DFT results

(101) surface of α-cristobalite SiO2 with 4.9 Q³ silanols/nm², band of the torsion of OH bonded to Si (mixed with the bend of OH bonded to Ru; the higher in wavenumber of 2 such; one mode per cell) at the reacting site after the step O-Ru(C5H5)(CO)2* + H2O → O-Ru(OH)(CO)2* + CpH (earlier: RuCpEt(CO)2 binds at O-H and loses Et as C2H6), 1.6 nm² cell / r2SCAN+rVV10 (remark: the product may have lower forms) / contribution of the assigned motion to the band: 51 %
pristine Mo(110), band of the rock of CH3 bonded to N (mixed with the antisymmetric N-C stretch of CH3 bonded to N; the 4th highest in wavenumber of 4 such; one mode per cell) at the reacting site after the step SiMe3(NMe2) → SiMe3* + NMe2*, 1.1 nm² cell / r2SCAN+rVV10 (remark: the product may have lower forms) / contribution of the assigned motion to the band: 48 %
Si(100)-(2×1), with one H on each dimer atom, band of the skeletal bend at Mo bonded to three N and Si (mixed with the motion of the slab's own bonds; the lower in wavenumber of 2 such; one mode per cell) at the reacting site after the step Si-H* + Mo(NtBu)2(NMe2)2 → Si-Mo(NtBu)2(NMe2)* + HNMe2, 1.2 nm² cell / r2SCAN+rVV10 (remark: the product may have lower forms; less sure, as it couples to atoms that were held) / contribution of the assigned motion to the band: 23 %
pristine Ru(0001), band of the torsion of CH3 bonded to three Ru (mixed with the rock of CH3 bonded to three Ru; one mode per cell) at the reacting site after the step SiMe3* → SiMe2* + Me* (earlier: SiMe3(NMe2) dissociates at its bond to NMe2), 1.0 nm² cell / r2SCAN+rVV10 (remark: the product may have lower forms) / contribution of the assigned motion to the band: 64 %
NH2/NH-terminated β-Si3N4(0001) (6.0 NH2 nm⁻², 6.0 NH nm⁻²), band of the Si-N stretch of NH2 bonded to Si (mixed with the motion of the slab's own bonds; the lower in wavenumber of 2 such; one mode per cell) at the reacting site after the step N-H* + Hf(NEtMe)4 → N-Hf(NEtMe)3* + HNEtMe, 1.5 nm² cell / r2SCAN+rVV10 (remark: the product may have lower forms; less sure, as it couples to atoms that were held) / contribution of the assigned motion to the band: 78 %
amorphous InGaZnO4 with 6.9 OH/nm², band of the rock of CH2 bonded to C and N (mixed with the rock of CH3 bonded to C; the higher in wavenumber of 2 such; one mode per cell) at the reacting site before the step O-H* + O-SiH2(NEt2)* → (O)2SiH2* + HNEt2 (earlier: SiH2(NEt2)2 binds at O-H and loses NEt2 as HNEt2), 1.2 nm² cell / r2SCAN+rVV10 (remark: one small patch, and a learned potential made the glass) / contribution of the assigned motion to the band: 37 %
(OH + H)/GaAs(110) at full coverage (one OH atop each surface Ga, one H atop each surface As), band of the rock of CH3 bonded to Si (mixed with the antisymmetric Si-C stretch of CH3 bonded to Si; the 2nd highest in wavenumber of 3 such; 2 modes per cell) at the reacting site after the step O-H* + SiMe3(NMe2) → O-SiMe3* + HNMe2, 1.4 nm² cell / r2SCAN+rVV10 (remark: the product may have lower forms) / contribution of the assigned motion to the band: 61 %
hydroxylated α-Al2O3(0001) surface with 15.3 bridging OH groups per nm², band of the bend of OH bonded to two Al and Zn (mixed with the bend of OH bonded to two Al; the highest in wavenumber of 3 such; one mode per cell) at the reacting site after the step O-SiMe3* + ZnEt2 → O-ZnEt* + SiMe3Et (earlier: SiMe3(NMe2) binds at O-H and loses NMe2 as HNMe2), 1.4 nm² cell / r2SCAN+rVV10 (remark: the product may have lower forms) / contribution of the assigned motion to the band: 63 %